First-principles data

Calculations on CdZnS₂ (P3m1) with HSE06@PBE yield a calculated band gap of 2.39 eV.